{"compound": "GeLa8Sb5", "space_group": "I-4", "method": "r2SCAN+rVV10", "magnetization M [Bohr magnetons per atom]": 0.0}
{"compound": "O6Sc3Ti", "space_group": "R-3", "method": "r2SCAN meta-GGA", "remark": "the magnetic order is undecided", "magnetization M [Bohr magnetons per atom]": 0.1}